Computed values

* BaCuSi (space group P4/nmm), (100) surface, 6.2 Å film: r²SCAN+SOC (remark: doubtful: it includes the strain energy of another functional's geometry) surface energy γ 0.66 J/m²